## IrTe2 (Pa-3)
r2SCAN+rVV10 results
ΔE_f: -0.26 eV per atom

## NiAgF6 (P-1)
r2SCAN+U results
cell volume per atom: 12.1 Å³ per atom

## RbKMnF6 (F-43m)
r2SCAN+U results
computed minimum vertical gap between the valence and conduction bands: 4.08 eV

## AuLuO2 (R-3m)
hybrid DFT (HSE06) results
computed E_gap: 3.55 eV

## K5RbO3 (P3m1)
DFT (r2SCAN) results
cell volume per atom: 22.2 Å³ per atom

## double perovskite BiLuSr2O6
DFT-PBE results
computed E_gap: 1.79 eV

## ReW2B (Pnma)
DFT (r2SCAN) results
ΔE_f: -0.15 eV per atom

## LiTiVO4 (P41), element: Li
r2SCAN+U results
maximum strain on full Li insertion: 0.4 %
average Li insertion potential: 1.71 V
interstitial lithium storage capacity: 152 mAh/g

## Ag2Se (Fd-3m)
DFT-PBE results
ΔE_f: 0.03 eV per atom
measured: Ag2Se (P212121): formation enthalpy = -37.67 kJ/mol

## AlRh2Li (Fm-3m)
DFT (r2SCAN) results
net spin moment: 0.00 Bohr magnetons per atom

## CoFe2Se4 (Pban)
DFT (r2SCAN) results
maximum local magnetic moment: 3.27 μ_B
magnetic polarization J: 0.00 T

## AcAs (Fm-3m)
HSEsol results
net spin moment: 0.00 Bohr magnetons per atom

## BiTl4O2F3 (P4/nmm)
DFT (LDA) results
net spin moment: 0.00 Bohr magnetons per atom

## Cr2Cu2O7Cl2 (C2/m)
a learned potential results
ΔE (lowest other structure found in a search minus this crystal, both relaxed by MLIP only): -18 meV/atom

## Hg3Na5 (Cmmm)
DFT-PBE results
net spin moment: 0.00 Bohr magnetons per atom

## WBiLuO6 (Pc)
hybrid DFT (HSE06) results
ΔE_f: -2.34 eV per atom